Simulation summary

1. Ru₃Ir₂NiAl₂ [#123]: DFT-HSE06 density of states within about 0.2 eV of the Fermi energy 0.464 states/eV per atom